compound; case; method; remark; result
amorphous SiO2 with 2.1 OSiMe3 and 2.1 OH per nm²; recoil ejection of CH3 from the surface, entire CH₃ fragment knocked perpendicularly away from the surface, initially held by 1 C–Si bond with its C atom 0.92 Å lower than the highest atom, lateral cell area 1.45 nm², 0 K; RPBE on r2SCAN geometries; "not checked against measurements; a learned potential made the glass"; energy to remove a neutral CH₃ fragment to infinity without any relaxation 4.02 eV
Si(100)-(2×1), with one H on each dimer atom, then modified (H replaced by Cl: 3.4 per nm²); recoil ejection of Cl from the surface, kick along the outward normal to the Cl atom, which has 1 Cl-Si bond to the surface and is outermost, 1.18 nm² cell at 0 K; RPBE on r2SCAN geometries; the same calculation in r2SCAN missed its lab check on differences between elements' cohesive energies; energy cost of removing a neutral chlorine atom with all atomic positions fixed 3.87 eV
initially bare Cu(110), then modified (added Cl: 8.4 per nm²); recoil ejection of Cl from the surface, kick along the outward normal to the Cl atom, which has 2 Cl-Cu bonds to the surface and is outermost, 0.72 nm² cell at 0 K; RPBE on r2SCAN geometries; the same calculation in r2SCAN missed its lab check on differences between elements' cohesive energies; energy cost of removing a neutral chlorine atom with all atomic positions fixed 2.86 eV
hydroxylated monoclinic HfO2(-111), with 2.3 terminal OH and 2.3 bridging OH per nm², then modified (OH replaced by Cl: 3.1 per nm²); recoil ejection of Cl from the surface, 1.31 nm² slab at 0 K, Cl launched along the outward normal from 0.28 Å below the top atom, 2 bonds to substrate Hf; PBEsol on r2SCAN geometries; not checked against measurements; energy cost of removing a neutral chlorine atom with all atomic positions fixed 5.82 eV
β-Si3N4(0001) with 6.0 F and 6.0 NH per nm²; recoil ejection of SiF from the surface, recoil group: whole SiF, direction: outward normal, Si-N bonds to surface: 3, depth of group's Si below highest atom: 1.28 Å, cell: 1.50 nm², temperature: 0 K; DFT-r2SCAN; not checked against measurements; energy to remove a neutral SiF fragment to infinity without any relaxation 13.22 eV
clean W(100) surface; recoil ejection of W from the surface, kick along the outward normal to the W atom, which has 9 W-W bonds to the surface and is outermost, 0.80 nm² cell at 0 K; r2SCAN+rVV10 on r2SCAN geometries; "the same calculation in r2SCAN missed its lab check on differences between elements' cohesive energies; r2SCAN probably overstates the slab's magnetism; the free atom's calculated spin isn't the real one's"; energy cost of removing a neutral tungsten atom with all atomic positions fixed 8.21 eV
initially bare TiN(100), then modified (N replaced by 3 Cl: 2.8 per nm²); recoil ejection of Cl from the surface, PKA: outermost Cl with 2 Cl–Ti bonds to the surface, direction: outward normal, cell: 0.71 nm², temperature: 0 K; RPBE on r2SCAN geometries; not checked against measurements; energy cost of removing a neutral chlorine atom with all atomic positions fixed 4.43 eV
Si0.5Ge0.5(100)-(2×1), with one H on each dimer atom, then modified (added HF: 0.8 per nm²); recoil ejection of GeH2 from the surface, kick along the outward normal to the group GeH2 as a whole, which has 1 Ge-Si and 1 Ge-Ge bonds to the surface and whose Ge lies 1.38 Å below the highest atom, 1.22 nm² cell at 0 K; RPBE on r2SCAN geometries; not checked against measurements; energy to remove a neutral GeH₂ fragment to infinity without any relaxation 3.50 eV